First-principles data

compound	case	theory	remark	transition level above valence band of amorphous Al2O3 (0/-2) [eV]
an O vacancy near the interface of amorphous Al2O3 on amorphous SiO2	1.2 Å into the amorphous Al2O3 from interface 1	DFT-r2SCAN	one site in one model; the glass itself may hold the carrier; the defect moves or rebonds away from this site; the same calculation in HSE06 missed its lab check	4.17